Q: What does MS-PBEl give for TaVMnOs in I4/mmm (remark: doubtful: it includes the strain energy of another functional's geometry)?
A: The energy of mixing from Ta2MnOs and V2MnOs in the P4/mmm structure is 33.71 meV/atom.